Computed values

BaCu [P6₃/mmc], (10-10) facet, 3.9 Å thick layer by DFT-PBE -> mean distance to the nearest neighbour 2.739 Å, distance between the film's outermost nuclei 2.527 Å, shortest distance between two atoms 2.480 Å
InAl₂P₂As [P3m1], (11-20) facet, 4.0 Å thick layer by DFT-PBEsol -> mean distance to the nearest neighbour 2.359 Å, distance between the film's outermost nuclei 2.630 Å, shortest distance between two atoms 2.300 Å
Ca₂Zn₂S₃Se [P3m1], (11-20) facet, 8.3 Å thick layer by DFT-PBE -> mean distance to the nearest neighbour 2.460 Å, distance between the film's outermost nuclei 6.855 Å, shortest distance between two atoms 2.271 Å
ZnSiN₂ [R3m], (11-20) facet, 9.2 Å thick layer by DFT-PBE -> mean distance to the nearest neighbour 1.771 Å, distance between the film's outermost nuclei 8.517 Å, shortest distance between two atoms 1.645 Å